At the LDA + Kubo-Greenwood on PBEsol geometries level, Mn randomly substituted for Mo in Mo in Im-3m (12.0 per 100 host sites, ferromagnetic initial configuration, static lattice, directionally averaged, two-current model) (remark: spin mixing could raise it severalfold; functionals differ widely on it; from only two cells) shows a residual resistivity of 4.9 μΩ cm and a residual resistivity per defect concentration of 0.41 μΩ cm per % of sites.
According to r2SCAN + Kubo-Greenwood on PBEsol geometries, Ti randomly substituted for Cu in Cu in Fm-3m (c = 12.0/100 per lattice site, no phonons, direction-averaged) has a residual resistivity of 114 μΩ cm and a residual resistivity per defect concentration of 9.5 μΩ cm per % of sites.